Computed values

When a nearest-neighbor Cu_Zn–Li_Zn pair in wurtzite ZnO (charge 0, spin 1, about Cs symmetry, nucleus: Zn with 4 O at 1.96 to 2.01 Å, 3.3 Å from the atom with the most spin, mean of 2 alike) is calculated with HSE06 hybrid DFT (remark: the isotropic part lacks core polarization), the isotropic hyperfine coupling constant of ⁶⁷Zn is -2.91 MHz and the ⁶⁷Zn anisotropic hyperfine constant b (A∥ = a + 2b) is -0.25 MHz.